[PBEsol] trigonal HgBe7S5Se3 (P3m1): lowest optical phonon at the zone centre (negative if imaginary) = 27.96 cm⁻¹
[PBEsol] rhombohedral CaIn2TiO6 (R3), 9 GPa: lowest optical phonon at the zone centre (negative if imaginary) = 132.3 cm⁻¹, mean electronic relative permittivity = 4.990, long-wavelength refractive index (mean over directions) = 2.234, birefringence (extraordinary less ordinary index) = -0.100
[PBEsol] Cd4S3Se (I4/mmm), -2% uniaxial strain along [100]: lowest optical phonon at the zone centre (negative if imaginary) = 45.67 cm⁻¹
[GFN1-xTB (tight binding)] orthorhombic In3BAs4 (Pmm2): lowest optical phonon at the zone centre (negative if imaginary) = -62.19 cm⁻¹
[PBEsol] Heusler VNi2Sn (Fm-3m): lowest optical phonon at the zone centre (negative if imaginary) = 122.6 cm⁻¹
[GFN1-xTB (tight binding)] Ti6O (P-31m), +3.6% uniaxial strain along [0001]: lowest optical phonon at the zone centre (negative if imaginary) = 148.5 cm⁻¹
[r2SCAN+rVV10] orthorhombic PbO (Pnma), 1 GPa: lowest optical phonon at the zone centre (negative if imaginary) = 18.23 cm⁻¹
[r²SCAN] orthorhombic ordered Ga0.2In0.8P0.4As0.6 (Imm2), +3% (001) biaxial strain, out-of-plane dimension fixed: lowest optical phonon at the zone centre (negative if imaginary) = 48.79 cm⁻¹
[r²SCAN] triclinic ordered Cu2ZnSiSe2.5S1.5 (P1): lowest optical phonon at the zone centre (negative if imaginary) = 54.73 cm⁻¹
[PET-MAD-S 1.6 (machine-learned potential)] tetragonal TaNbZn (P4/nmm): lowest optical phonon at the zone centre (negative if imaginary) = 45.38 cm⁻¹
[MACE-MPA-0 (machine-learned potential)] monoclinic SbGa3NAs3 (Pm) (remark: doubtful: it relaxed to a cell whose proportions differ from the given one's by over 8%): lowest optical phonon at the zone centre (negative if imaginary) = 38.43 cm⁻¹
[GFN1-xTB (tight binding)] monoclinic BAl3P3As (Pm): lowest optical phonon at the zone centre (negative if imaginary) = 54.97 cm⁻¹
[r2SCAN+D3(BJ)] HRhS2 (Pmn21), -2% biaxial strain in the (010) plane: lowest optical phonon at the zone centre (negative if imaginary) = 98.66 cm⁻¹
[r²SCAN] tetragonal FeCo2NiN (P4/mmm): lowest optical phonon at the zone centre (negative if imaginary) = 137.8 cm⁻¹
[r²SCAN] tetragonal Ta2Zr5 (I4/mmm): lowest optical phonon at the zone centre (negative if imaginary) = 53.11 cm⁻¹
[PBEsol] orthorhombic MgZr3 (Pmm2): lowest optical phonon at the zone centre (negative if imaginary) = 61.26 cm⁻¹, electron-phonon coupling constant λ = 0.800, electrons' mean free path at 300 K = 1.835 nm
[r²SCAN] hexagonal MgLaZn (P-62m): lowest optical phonon at the zone centre (negative if imaginary) = 73.37 cm⁻¹
[HSE06] hexagonal Ti2RhPtGa2 (P-6m2), +2.4% (0001) biaxial strain, out-of-plane dimension fixed: lowest optical phonon at the zone centre (negative if imaginary) = 60.59 cm⁻¹
[WC] tetragonal ordered Hg0.5Zn0.5Se0.75Te0.25 (P-4m2): lowest optical phonon at the zone centre (negative if imaginary) = 13.98 cm⁻¹
[MACE-MPA-0 (machine-learned potential)] monoclinic Ca2ZnO3 (C2/m): lowest optical phonon at the zone centre (negative if imaginary) = 83.44 cm⁻¹
[HSE06] tetragonal TiTa2Al4 (I4/mmm): lowest optical phonon at the zone centre (negative if imaginary) = 114.5 cm⁻¹
[N12] rhombohedral Ga2Al5As4Sb3 (R3m): lowest optical phonon at the zone centre (negative if imaginary) = 32.13 cm⁻¹
[SevenNet-l3i5 (machine-learned potential)] orthorhombic VRh (Cmmm), uniaxial [001] strain of +0.8%: lowest optical phonon at the zone centre (negative if imaginary) = 79.94 cm⁻¹
[PBEsol] tetragonal ZrTiSi (I4/mmm), (001) in-plane biaxial strain of +1.2%: lowest optical phonon at the zone centre (negative if imaginary) = 135.8 cm⁻¹